crystal; symmetry; method; result
orthorhombic Y₂Cu₂O₅; #59; r²SCAN+U; "E(lowest collinear) − E(spin spiral) 0.0 meV per magnetic atom; spin rotation per unit length along the spiral propagation direction 0 ° per nm; deviation from collinearity of the nearest mutually rotated spins in the spin spiral 0.00 °; relative reduction in the energy cost of a spin twist due to competing magnetic couplings 35 %"
Ba3NbO6; P1; r2SCAN; "E(lowest collinear) − E(spin spiral) 0.0 meV per magnetic atom; deviation from collinearity of the nearest mutually rotated spins in the spin spiral 0.00 °; spin rotation per unit length along the spiral propagation direction 0 ° per nm"
HfWO4; P21; r²SCAN+U; "E(lowest collinear) − E(spin spiral) 0.0 meV per magnetic atom; spin rotation per unit length along the spiral propagation direction 0 ° per nm; deviation from collinearity of the nearest mutually rotated spins in the spin spiral 0.00 °"
monoclinic YMnFeO₄; #10; r2SCAN; "E(lowest collinear) − E(spin spiral) 0.0 meV per magnetic atom; spin rotation per unit length along the spiral propagation direction 0 ° per nm; deviation from collinearity of the nearest mutually rotated spins in the spin spiral 0.00 °; relative reduction in the energy cost of a spin twist due to competing magnetic couplings 85 %"
rhombohedral Ba₄Mo₂TcO₁₂; #166; r²SCAN+U; "E(lowest collinear) − E(spin spiral) 5.7 meV per magnetic atom; spin rotation per unit length along the spiral propagation direction 208 ° per nm; pitch length of the magnetic spiral 17 Å; deviation from collinearity of the nearest mutually rotated spins in the spin spiral 60 °"
trigonal Zn₂CoMnO₄; #156; r²SCAN+U; E(lowest collinear) − E(spin spiral) 3.4 meV per magnetic atom
rhombohedral Ca₄MgCdNiS₇; #160; r2SCAN; "E(lowest collinear) − E(spin spiral) 1.8 meV per magnetic atom; spin rotation per unit length along the spiral propagation direction 240 ° per nm; pitch length of the magnetic spiral 15 Å; deviation from collinearity of the nearest mutually rotated spins in the spin spiral 87 °"
monoclinic copper monoxide; -; r²SCAN+U; "E(lowest collinear) − E(spin spiral) 0.0 meV per magnetic atom; deviation from collinearity of the nearest mutually rotated spins in the spin spiral 0.00 °; spin rotation per unit length along the spiral propagation direction 0 ° per nm"
pseudobrookite iron(III) titanate; -; r²SCAN+U; "E(lowest collinear) − E(spin spiral) 0.0 meV per magnetic atom; spin rotation per unit length along the spiral propagation direction 0 ° per nm; deviation from collinearity of the nearest mutually rotated spins in the spin spiral 0.00 °"
HfFe4Si2; Pnnm; r2SCAN; "E(lowest collinear) − E(spin spiral) 0.0 meV per magnetic atom; spin rotation per unit length along the spiral propagation direction 0 ° per nm; deviation from collinearity of the nearest mutually rotated spins in the spin spiral 0.00 °"
rhombohedral Fe₂Ir₃; #166; r2SCAN; "E(lowest collinear) − E(spin spiral) 0.0 meV per magnetic atom; deviation from collinearity of the nearest mutually rotated spins in the spin spiral 0.00 °; spin rotation per unit length along the spiral propagation direction 0 ° per nm"
rhombohedral Mn₂Co₃Ge; #166; r2SCAN; "E(lowest collinear) − E(spin spiral) 0.0 meV per magnetic atom; spin rotation per unit length along the spiral propagation direction 0 ° per nm; deviation from collinearity of the nearest mutually rotated spins in the spin spiral 0.00 °"